- grain-boundary Mn in fcc Cu (Σ19 symmetric tilt, (331) plane, [1-10] axis), 1 solute atom per 1.11 nm²: DFT-r2SCAN (remark: not checked against measurements) free-surface segregation energy from a substitutional site in bulk Cu (negative if bound) (solute at its most stable site on either fracture surface) -0.17 eV